{"formula": "clean Mo(110)", "case": "reaction nPrCOOH → C4H7O* + O* + H* (in which further bonds part too; nPrCOOH = butanoic acid), 1.12 nm² cell, gas at 10 Pa", "xc": "transition-state theory on r2SCAN+rVV10", "remark": "this method missed its lab check on sticking probabilities; other bonds change too", "base-10 logarithm of the per-site net rate in s⁻¹ at 150 °C, assuming no competing reactions": 4.4, "base-10 logarithm of the per-site net rate in s⁻¹ at 250 °C, assuming no competing reactions": 4.4, "base-10 logarithm of the per-site net rate in s⁻¹ at 350 °C, assuming no competing reactions": 4.4, "base-10 logarithm of the per-site net rate in s⁻¹ at 450 °C, assuming no competing reactions": 4.3}